DFT results

With r2SCAN meta-GGA, we obtain for Ag9 In1 La2 Mg2 (space group C222) an ω_p of 3.84 eV, a r.m.s. Fermi speed of 4.93 ×10⁵ m/s, a ρ_0λ product of 17.8 ×10⁻¹⁶ Ω m², a smallest intraband plasma frequency of 3.72 eV, a maximum plasma frequency of 4.06 eV and a figure of merit ρλ along the optimal transport axis of 15.4 ×10⁻¹⁶ Ω m².
Calculations on Ag2 Br2 I1 Li1 (space group Cmc21) with r2SCAN+rVV10 yield an average QTAIM atomic volume of Li of 3.9 Å^3, an average QTAIM atomic volume of Ag of 25.0 Å^3, an average QTAIM atomic volume of I of 49.0 Å^3 and an average QTAIM atomic volume of Br of 37.3 Å^3.